## BiSbTe₃, two-dimensional structure, two layers, turned 180°, Te over Sb
DFT-HSE06 results
remark: doubtful
ionization potential: 5.0 eV